Simulation summary

ωB97X-D3(BJ) predicts that gaseous GeF4(NMe3)⁻ (doublet, anion of: tetrafluoro(trimethylamine)germanium) has a highest fluorine atomic spin population (Hirshfeld) of 0.13 and a Hirshfeld spin population on the trimethylamine ligand of 0.1.

ωB97X-D3(BJ) gives gaseous SiF3(OSiH3)⁻ (doublet, anion of: trifluoro(siloxy)silane) (remark: the ion is at best metastable) a highest fluorine atomic spin population (Hirshfeld) of 0.11 and a Hirshfeld spin population on the siloxo ligand of 0.29.

ωB97X-D3(BJ) gives gaseous CF3CF=CHF⁺ (doublet, cation of: (Z)-1,2,3,3,3-pentafluoropropene) a highest fluorine atomic spin population (Hirshfeld) of 0.13, a Hirshfeld spin population of the CH fragment of 0.36, a lowest Hirshfeld spin population on one C atom that bears no H of 0.02 and a highest Hirshfeld spin population on one C atom that bears no H of 0.35.

ωB97X-D3(BJ) predicts that gaseous RuF3(OH)⁻ (quartet, anion of: trifluoro(hydroxo)ruthenium) has a highest fluorine atomic spin population (Hirshfeld) of 0.13 and a Hirshfeld spin population on the hydroxo ligand of 0.16.

ωB97X-D3(BJ) gives gaseous C2F3I⁻ (doublet, anion of: trifluoroiodoethylene) a highest fluorine atomic spin population (Hirshfeld) of 0.05, a least positive Hirshfeld spin population of any carbon atom of 0.01, a highest carbon atomic spin population (Hirshfeld) of 0.43 and an I Hirshfeld spin population of 0.50.

ωB97X-D3(BJ) predicts that gaseous TaF5(SMe2)⁻ (doublet, anion of: (dimethyl sulfide)pentafluorotantalum) has a highest fluorine atomic spin population (Hirshfeld) of 0.06 and a Hirshfeld spin population on the dimethyl sulfide ligand of 0.11.

ωB97X-D3(BJ) gives gaseous ZrF4(PMe3)⁻ (doublet, anion of: tetrafluoro(trimethylphosphine)zirconium) (remark: the ion is at best metastable) a highest fluorine atomic spin population (Hirshfeld) of 0.05 and a PMe3 Hirshfeld spin population of 0.13.